Calculated properties

Q: What does r2SCAN+U and HSE06 give for ClFeLiMoO4 (P21/m, No. 11)?
A: The εs is 8.6.